First-principles data

r2SCAN+rVV10 shifted to the HSE06 gap run on TcReS₄ (space group P1̄) finished: computed absorption edge offset above E_g = 0.05 eV, direct optical absorption onset E_onset at 10 μm⁻¹ = 2.20 eV, absorption coefficient at 589 nm from direct transitions = 6.4 per μm, η_max of an ideal 0.5 μm thick solar cell (direct transitions only) = 28.7 %
r2SCAN run on NiMoSi (space group Pnma) finished: average Bader charge of Mo = 0.62 e, average Bader charge of Ni = -0.54 e, average Bader charge of Si = -0.08 e